AlCu$_{2}$YSr$_{2}$O$_{7}$ (space group Ima2) by DFT-r2SCAN (remark: without LO-TO splitting) => highest zone-center phonon 812 cm⁻¹
GaAgGeO$_{4}$ (space group I$\bar{4}$) by DFT-r2SCAN (remark: without LO-TO splitting) => highest zone-center phonon 846 cm⁻¹
Pb2B2O5 (space group P1) by DFT-r2SCAN (remark: without LO-TO splitting) => highest zone-center phonon 1336 cm⁻¹
Ag3Sc3TiS8 (space group R-3m) by DFT-r2SCAN (remark: has imaginary modes; without LO-TO splitting) => highest zone-center phonon 326 cm⁻¹